DFT results

At the LAK level, Ga2 Y1 [#191] (under uniaxial strain of -1.5% in the [0001] direction) shows a mean density of states in a window of roughly ±0.2 eV centred on E_F of 0.380 states/eV per atom, an average electron speed at the Fermi level of 6.856 10⁵ m/s, a strain energy of 2.231 meV per atom and a tension-positive uniaxial stress of -1.976 GPa.

According to PBE, Cu1 Ga1 Ni2 [#225] has a mean density of states in a window of roughly ±0.2 eV centred on E_F of 0.585 states/eV per atom and an average electron speed at the Fermi level of 4.891 10⁵ m/s.

According to revTPSS, Nb6CoCu [Pm-3] (-1.6% uniaxial strain along [001]) has a mean density of states in a window of roughly ±0.2 eV centred on E_F of 0.963 states/eV per atom.

According to PBE, Mg1 Mn2 O5 Sr1 [#47] (remark: not the ground state) has a mean density of states in a window of roughly ±0.2 eV centred on E_F of 0.114 states/eV per atom, a degree of spin polarisation around E_F of 49.02 % and a maximum site-projected spin moment of 3.275 Bohr magnetons.

According to PBEsol, CoCu2 [I4/mmm] has a mean density of states in a window of roughly ±0.2 eV centred on E_F of 0.838 states/eV per atom, an average electron speed at the Fermi level of 3.531 10⁵ m/s, a degree of spin polarisation around E_F of -63.58 %, a maximum site-projected spin moment of 1.665 Bohr magnetons, a polarization-averaged intraband plasma energy of 6.602 eV and a ħω_p,ab of 6.677 eV.

At the revPBE level, Hf1 N2 Zr1 [#187] (at the lattice parameters of ZrTiN2) shows a mean density of states in a window of roughly ±0.2 eV centred on E_F of 0.227 states/eV per atom.

According to LDA, Co1 Pt1 Ru1 Si6 [#44] ((100)-plane biaxial strain: +0.75%) has a mean density of states in a window of roughly ±0.2 eV centred on E_F of 0.251 states/eV per atom.

According to PBE, a two-dimensional structure of Se4 Sn1 Ti1 (remark: doubtful) has a mean density of states in a window of roughly ±0.2 eV centred on E_F of 0.242 states/eV per atom.